Tl-doped 3C-SiC (F-43m) with 3.12% of the C sites substituted (1.5×10²¹ cm⁻³), periodic array of neutral dopants, at the undoped r2SCAN lattice, no spin-orbit coupling by HSE06 on r2SCAN geometries (remark: not checked against measurements) → calculated mean energy of the lowest minority-spin Tl p level in the gap (above the valence band edge) 1.74 eV, calculated bottom of the lowest minority-spin Tl p level in the gap (above the valence band edge) 1.74 eV, calculated top of the lowest minority-spin Tl p level in the gap (above the valence band edge) 1.74 eV, filling of the lowest minority-spin Tl p level in the gap 100 %, share on Tl of the lowest minority-spin Tl p level in the gap 31 %